Within optB88-vdW, CuCo [P-6m2, #187] is found to have a magnetization M of 0.75 μB/atom.
CrFeO3 [R32] (+2.25% biaxial strain in the (11-20) plane, other dimensions held) was studied in PW91, where its magnetization M equals 0.00 μB/atom.